Simulation summary

## Nb2AlB2 in Cmmm, orthorhombic
r2SCAN results
remark: the magnetic order is undecided
largest atomic moment: 0.11 μB
magnetisation: 0.08 T
size of the spin polarisation at Fermi level: 6 %
lead of parallel spins over the best other order: 1.4 meV per magnetic atom

## fergusonite LuNbO4 in C2/c
r2SCAN results
volume: 11.9 Å³ per atom